Computed values

HISS predicts that Al on In's site near the interface of amorphous Al2O3 on amorphous In3GaZn2O8 (2.3 Å into the amorphous In3GaZn2O8 from interface 1, at a site bonded to 5 O) (remark: one site in one model; a metastable level in HSE06; the same calculation in HSE06 missed its lab check) has a +1/0 trap level above the valence band edge of amorphous In3GaZn2O8 of 1.32 eV.